Calculated properties

K2HgS2 [Pbcm] was studied in r2SCAN+rVV10, where its heat of formation equals -1.01 eV per atom.
Within r2SCAN with spin-orbit coupling in second variation, Pb$_2$MnTeO$_6$ [Fm$\bar{3}$m] is found to have a r2SCAN orbital moment on the atom with the largest magnetic moment of 0.001 μB.